First-principles data

- hexagonal WAs(10-10) surface (P63mc), film thickness 10.5 Å: PET-OMAD-S (machine-learned potential) specific surface energy 0.1 J m-2
- elpasolite Rb2NaCoF6: SevenNet-l3i5 (machine-learned potential) atomic volume 15 Å^3/atom
- rhombohedral CaTlScN2 (R3m): PET-OMAD-S (machine-learned potential) atomic volume 16 Å^3/atom
- Sc3Sb2AsSe3Te6, atomically thin sheet: GGA-PBE enthalpy of formation -0.7 eV/atom
- CdI2-type MgI2, atomically thin sheet, 1-layer: LDA (VWN) CBM effective mass 0.39 m0
- bct Sn (I4/mmm): GGA-PBE electronic DOS in a window of about ±0.2 eV centered on the Fermi energy 0.537 states/eV per atom, mean Fermi speed 15.00 10⁵ m/s
- tetragonal VF2 (P42/mnm): PW91 maximum local spin moment 2.595 μB
- tetragonal ordered Mg0.2Hg0.8Te(100) surface (I-4m2), film thickness 6.9 Å: GGA-PBEsol electron affinity 4.2 eV
- ZrSiO4 (I41/amd): HSE06@PBE computed lowest direct band-gap energy E_dir 7.157 eV
- rhombohedral TaVC2 (R-3m), lead replacing tantalum, 1/7 substitution: GGA-PBEsol length of lattice vector a 3.074 Å, unit-cell parameter c 14.94 Å, average distance from the dopant site to its 6 nearest neighbors 2.314 Å, change in average atomic volume 3.017 %
- orthorhombic SnSO4 (Pnma), atomically thin sheet, 1-layer: HSE06@PBE computed band-gap energy 5.6 eV
- monoclinic ZrSnS4 (P2/m): PBE+D3(BJ) length of lattice vector a 5.724 Å, lattice constant b 3.644 Å, unit-cell parameter c 6.415 Å, crystallographic density D_x 4.199 g/cc, mean NN distance 2.558 Å, β (conventional cell) 91.99 degrees